At the revPBE level, Y2CdSe4 (space group P-6m2) (at 1.5 GPa) shows a volume per atom of 32.9 A^3/atom.